Calculated properties

HSE predicts that Zr3Te (110) in P4/mmm, No. 123 (slab thickness = 10.5 Å) has a work function of 3.72 eV.